the gas-phase reaction InH2(CF3) → InH(CF3) + H / PBE0-D3(BJ) / reactant In-H distance to the leaving group: 1.714 Å / total Mayer-Wiberg bond order to the leaving ligand: 0.93 / relaxed force constant of the breaking bond: 197 N/m / net Bader charge on the leaving group in the reactant: -0.33 e / electronic bond dissociation energy without fragment relaxation: 299 kJ mol⁻¹
a-InGaO (In:Ga = 3:1), O atom (bonded to 1 In and 2 Ga; 3.27 Å from the defect) at an O vacancy (charge +2; the missing O was bonded to 2 In and 1 Ga; nearest metals In at 2.1 Å, Ga at 2.4 Å, In at 2.8 Å, In at 3.1 Å and In at 3.5 Å) / HSE06 on r2SCAN geometries (remark: such values missed their lab check; a learned potential made the glass; includes a lasting rearrangement of the glass) / C_Q (e²qQ/h) of ¹⁷O: 5.26 MHz
an isolated pair of neutral P and Rh atoms, lowest electronic state found, relative to the separate atoms / scalar-relativistic ωB97M-V (remark: not checked against measurements) / pair potential V(r) at r = 0.5 Å: 1246.5 eV / pair potential V(r) at r = 0.6 Å: 712.4 eV / pair potential V(r) at r = 0.7 Å: 432.5 eV / pair potential V(r) at r = 0.8 Å: 268.9 eV / pair potential V(r) at r = 0.9 Å: 163.8 eV / pair potential V(r) at r = 1 Å: 97.98 eV
amorphous In-Ga-Zn oxide (In:Ga:Zn = 1:3:6), O atom (neighbours Ga at 1.84 Å (which has 4 O), Zn at 2.11 Å (4 O), Zn at 2.17 Å (4 O), In at 2.19 Å (5 O)), defect-free, quenched sample 1, 1 eV broadening, energy scale calibrated to ZnO's measured peak / LAK with a full core hole on r2SCAN geometries (remark: not checked against measurements; a learned potential made the glass) / maximum cross-section σ_max of the 1st of 2 O K-edge absorption peaks: 0.97 Mb / X-ray absorption cross-section σ at the 2nd of 2 O K-edge peaks: 0.86 Mb
the reaction CHC* → C2* + H* on Al-terminated Al3Ta(110) / r2SCAN+rVV10//rev-vdW-DF2 (remark: the same calculation in rev-vdW-DF2 missed its lab check) / Ea from the adsorbed reactant: 1.05 eV
rutile TiO2 codoped with 2 In_Ti and 2 Ta_Ti per 8 f.u., lowest arrangement found, stress-free, space group Ima2, the ideal rutile cell's axes a ≤ b / PBEsol on r2SCAN+rVV10 geometries (remark: not checked against measurements) / mean Born effective charge Z*aa of In: 3.65 e / average Born effective charge of In along the b axis: 3.65 e / Born effective charge along c averaged over all In ions: 4.10 e / mean Born effective charge Z*aa of O: -2.81 e / average Born effective charge of O along the b axis: -2.81 e / Born effective charge along c averaged over all O ions: -3.20 e
reaction Ir(Cp)* → Ir* + (Cp)* on Si-terminated IrSi(011) (axes b < a < c) / rev-vdW-DF2 (remark: a much lower path may exist; DFT didn't follow the whole path) / transition-state Ir–C bond length for the bond being broken: 2.09 Å / absolute value of the transition-state imaginary frequency, frozen slab: 125 1/cm / Bader charge on the adsorbate in the transition state (net): -0.69 e / ZPVE correction to the forward barrier height: -0.05 eV
alpha-gallium sesquioxide, B incorporated on the O sublattice / HSE06 (remark: an unsure finite-size correction; the host's gap may be too narrow) / charge-state transition level (3+/5+) referenced to the VBM: 2.08 eV / charge-state transition level (3+/5+) under the CBM: 2.56 eV
clean NiAl(110) slab, surface Al atom (bonded to 6 Ni and 3 Al, and to F of the adsorbate; 0.1 Å above the adsorbate-free surface's top heavy atom) beside reacted WF6 (split into F5W (on Al and Ni) and F (on Al)), adsorbed at a surface density of 1.08 × 10¹⁴ per cm² / r2SCAN ΔSCF on r2SCAN+rVV10 geometries (remark: its lab check passed, but had no case like this; other products may be lower) / Al 2p3/2 binding energy shift relative to the substrate peak: 0.51 eV / Al 2p3/2 initial-state shift vs. the substrate line: 0.50 eV / Al 2p3/2 XPS shift due to final-state effects, measured from the substrate's own peak: 0.01 eV
(0001) plane of graphite, one impact of a neutral 14 eV Ar atom, incident angle 45° (0° = normal), undeflected path 2.00 Å from one C and 1.01 Å from a second, both in the top layer, sample at 0 K, depths referenced to the topmost host atom, negative outward / r2SCAN molecular dynamics (remark: one trajectory, not a mean) / change in potential energy ΔU at t = 145.6 fs: 2.67 eV
a-InZnO (In:Zn = 5:1), In atom (bonded to 6 O; 2.61 Å from the defect) at interstitial H (charge +1; as a hydroxyl; nearest metals In at 2.4 Å, Zn at 2.5 Å, In at 2.6 Å, Zn at 2.9 Å and In at 3.2 Å) / LAK on r2SCAN geometries (remark: such values missed their lab check, which had only other elements; a learned potential made the glass) / ¹¹⁵In quadrupolar coupling constant C_Q: 113 MHz
Ge(110) surface with all other surface sites capped by H, reaction GeH3CH3(g) → GeH2CH3* + H* (dissociative adsorption) at two bonded surface atoms (bare Ge and bare Ge), lateral cell area of 1.36 nm² / transition-state theory on HSE06-D3(BJ)//r2SCAN+rVV10 (remark: r2SCAN+rVV10 missed its lab check on barriers) / log10 of the reaction rate per free site in s⁻¹ from the gas at 1 Torr and 300 °C: -0.4 / log10 of the reaction rate per free site in s⁻¹ from the gas at 1 Torr and 400 °C: -0.1 / log10 of the reaction rate per free site in s⁻¹ from the gas at 1 Torr and 500 °C: 0.2 / base-10 logarithm of the rate constant (s⁻¹) at 300 °C, with the adsorbed state as the initial state: 5.6 / base-10 logarithm of the rate constant (s⁻¹) at 400 °C, with the adsorbed state as the initial state: 6.6 / base-10 logarithm of the rate constant (s⁻¹) at 500 °C, with the adsorbed state as the initial state: 7.3
amorphous oxide with a metal composition of In:Ga:Zn = 2:1:3, O atom (bonded to 2 In and 2 Zn; 2.90 Å from the defect) at interstitial H (charge +1; as a hydroxyl; nearest metals Zn at 2.3 Å, In at 2.3 Å, Zn at 2.4 Å, Ga at 2.7 Å and Zn at 3.0 Å) / LAK on r2SCAN geometries (remark: such values missed their lab check; a learned potential made the glass) / C_Q (e²qQ/h) of ¹⁷O: 1.78 MHz
an isolated pair of neutral Si and Ni atoms, lowest electronic state found, head-on collision, by centre-of-mass energy / scalar-relativistic Hartree-Fock (remark: not checked against measurements) / r_min(E = 3 eV): 1.731 Å / r_min(E = 10 eV): 1.416 Å / r_min(E = 30 eV): 1.142 Å / r_min(E = 100 eV): 0.882 Å / r_min(E = 300 eV): 0.677 Å / r_min(E = 1000 eV): 0.4579 Å
amorphous oxide with a metal composition of In:Ga:Zn = 1:4:1, O atom (of a hydroxyl; neighbours Ga at 1.86 Å (which has 4 O), Zn at 1.93 Å (4 O); H at 0.994 Å; 0.99 Å from the defect) at interstitial H (charge -1; as a hydroxyl; nearest metals Ga at 2.4 Å, Zn at 2.6 Å, In at 2.8 Å, In at 2.9 Å and Ga at 3.2 Å) / HSE06 ΔSCF on r2SCAN geometries (remark: a learned potential made the glass; metals trap two of the electrons, and in HSE06 such forms are almost never as stable as charge +1; without the cell's charged background, about 0.2 eV higher per unit of positive charge) / ΔEB(O 1s) with respect to the pristine-film O average: 0.77 eV
loss of one H atom from adsorbed NH2 to the surface, forming NH* and H*, on Si-terminated Mo3Si(110) / harmonic transition-state theory on optB88-vdW//rev-vdW-DF2 (remark: the same calculation in rev-vdW-DF2 missed its lab check on barriers) / base-10 logarithm of the forward reaction rate constant in s⁻¹ at 200 °C: -0.8 / base-10 logarithm of the forward reaction rate constant in s⁻¹ at 300 °C: 1.6 / base-10 logarithm of the forward reaction rate constant in s⁻¹ at 400 °C: 3.3 / log10 of the reverse rate coefficient in s⁻¹ per surface site at 300 °C, for unit coverages of the reacting species: 4.5
OH-terminated amorphous SiO2 (4.1 OH nm⁻²), reaction O-H* + Hf(NMe2)4 → O-Hf(NMe2)3* + HNMe2 (Hf(NMe2)4 = tetrakis(dimethylamido)hafnium) at a full inhibitor layer of dichlorodimethylsilane (bound by SiMe2Cl2 + H* → SiC2H6Cl* + HCl; 2.8 per nm²), slab cell with a surface area of 1.45 nm² / r2SCAN+rVV10 (remark: not checked against measurements; from a constrained structure, not a true saddle; one patch of a glass that a learned potential made; the slab has a lower form) / ETS − E(separated reactants): -0.55 eV / energy barrier with respect to the adsorbed state: 0.12 eV
Ga vacancy with added H near the interface of amorphous Al2O3 on amorphous InGa3Zn2O8, at a depth of 2.2 Å in amorphous InGa3Zn2O8 from interface 1 / HSE06 (remark: one site in one model; not checked against measurements) / H binding energy relative to interstitial H 5.5 Å into a-InGa3Zn2O8, positive if bound, EF at the VBM of a-InGa3Zn2O8: -0.52 eV
the reaction 2 Co(iPr-dad)2(g) + 9 Al(N(CH3)2)3(g) → Co2Al9(s) + 14 CH3CHCH2(g) + 35 HCN(g) + 71/2 H2(g) + 9 CH4(g), iPr-dad: 1,4-diisopropyl-1,4-diazabutadiene / ωB97M(2) with measured sublimation enthalpies and rev-vdW-DF2's formation energy of the solid (remark: the same calculation in ωB97M-V missed its lab check) / reaction enthalpy ΔH at T = 298 K: 56.70 eV
OH-terminated amorphous TiO2 (4.1 OH nm⁻²), reaction HfCp2Me2 → Hf(C5H5)2Me* + Me* (HfCp2Me2 = bis(cyclopentadienyl)dimethylhafnium), lateral cell area 1.46 nm², under 10 Pa of gas / transition-state theory on optB88-vdW//r2SCAN+rVV10 (remark: r2SCAN+rVV10 missed its lab check on sticking probabilities; a lower path may exist; one patch of a glass that a learned potential made; with estimated vibrations) / log10 of the surface reaction rate constant relative to the adsorbed state, k in s⁻¹, T = 250 °C: 4.5
the reaction CH3OH* → CH3* + OH* on N-terminated ε-TaN(10-11) / RPBE//rev-vdW-DF2 / Ea from the adsorbed reactant: 1.13 eV / ETS − E(gas-phase reactant): 0.27 eV
Cl_Se defect in a free-standing GaSe monolayer / r2SCAN+rVV10 (remark: not checked against measurements) / E^f[D^0] with Cl2 gas and solid Se as reservoirs: 0.84 eV
polar o-phase of HfO2 (Pca2₁), (111) film, ε_biax = +1%, homogeneous ferroelectric switching, layer-swapping path (polar to spacer, spacer to polar) / r2SCAN+rVV10 (remark: not checked against measurements) / activation barrier for ferroelectric switching: 82.4 meV per formula unit / switched charge density along c divided by two (Ps): 51.6 μC/cm² / out-of-plane spontaneous polarization: 29.7 μC/cm²
a (001) superlattice of rock-salt SrO and BaO, 3 and 1 cation planes in turn, stress-free, space group P4/mmm / HSE06 on r2SCAN+rVV10 geometries (remark: not checked against measurements) / calculated band gap Eg: 3.64 eV
w-Al0.75Sc0.25N:Ga with Ga at 8.33% of cation sites, film orientation (0001), -2% biaxial strain, single quasi-random Al32Sc12Ga4N48 supercell, mono-domain / PBEsol (remark: the same calculation in r2SCAN+rVV10 missed its lab check) / piezoelectric charge constant d33,f of a clamped film, perpendicular to the film plane: 5.60 pm/V
Ag at the Σ13 (510)[001] STGB in bcc Mo, 1 solute atom per 0.76 nm² / r2SCAN (remark: only its sign was checked against measurements) / Rice-Wang change in work of separation per solute atom, solute at its most stable site on either fracture surface (negative if embrittling): -1.54 eV / change in work of separation per unit area (solute at its most stable site on either fracture surface): -0.32 J/m^2
clean (0001)-oriented α-Al2O3 surface, C atom (bonded to 3 H and C; one of 4 alike) of intact adsorbed SiH2(NEt2)2, adsorbed at a surface density of 0.73 × 10¹⁴ per cm² / r2SCAN ΔSCF on r2SCAN+rVV10 geometries (remark: not checked against measurements; partly dissociated, with a bond stretched by over 18%) / core-level C 1s binding-energy shift (relative to C bonded to 3 H and C in gaseous SiH2(NEt2)2): -0.47 eV / initial-state part of the C 1s shift (relative to C bonded to 3 H and C in gaseous SiH2(NEt2)2): 0.30 eV / final-state (screening) part of the C 1s shift (relative to C bonded to 3 H and C in gaseous SiH2(NEt2)2): -0.77 eV
gaseous Te(vinyl), name: vinyltellurium / ωB97X-D3(BJ) / Te partial atomic charge (Hirshfeld): 0.04 e / Hirshfeld charge of the vinyl ligand: -0.04 e / Hirshfeld atomic spin population of tellurium: 0.86 / Hirshfeld spin density on the vinyl ligand: 0.14
Si(111) surface with each topmost Si atom bonded to one H atom, etch step (*Si)3Si• + SF4(g) → (*Si)3SiF + SF3(g) (the dangling bond taking F from SF4), 1.15 nm² slab model / HSE06-D3(BJ)//r2SCAN+rVV10 with a ωB97M-V cluster correction (remark: r2SCAN+rVV10 missed its lab check on barriers; its electronic state is in doubt; semilocal DFT tends to lower or remove radicals' barriers) / reverse barrier from the adsorbed products: 2.13 eV
β-trisilicon tetranitride, complex of a Si antisite on the N site and a N vacancy defect, at N sites with 3 Si neighbors (average 1.74 Å) and 3 Si neighbors (average 1.74 Å), spin moment 0 μB in the 0 charge state and 1 μB in the -1 charge state, with the 0 charge state in a metastable structure / HISS (remark: one charge is never the lowest (negative U); such barriers missed their lab check, and real ones can be far lower) / classical electron capture barrier at charge 0 from the configuration coordinate diagram: 1.97 eV / Marcus barrier for electron capture in charge state 0: 1.76 eV / Marcus activation energy for hole capture by the defect in charge state -1: 2.19 eV
amorphous oxide with a metal composition of In:Ga:Zn = 4:2:3, O atom (neighbours In at 2.05 Å (which has 4 O), In at 2.07 Å (6 O), In at 2.10 Å (5 O); 2.6 Å from the defect) at an O vacancy (charge 0; the missing O was bonded to 1 In, 1 Ga and 1 Zn; nearest metals Ga at 1.5 Å, Zn at 1.6 Å, In at 2.1 Å, In at 3.2 Å and In at 3.4 Å) / LAK ΔSCF on r2SCAN geometries (remark: not checked against measurements; a learned potential made the glass) / ΔEB(O 1s) with respect to the pristine-film O average: -0.06 eV
4H-SiC in P63mc, B on Si's site next to interstitial C, 4H polytype, charge +1, on the Si site with 4 C at 1.88 to 1.89 Å, atom: B with 3 C at 1.46 to 1.57 Å, part of the defect / HSE06 ΔSCF on r2SCAN geometries (remark: such values missed their lab check, which had only other elements) / B 1s binding energy minus that of boron substituting for silicon in charge state -1: 0.79 eV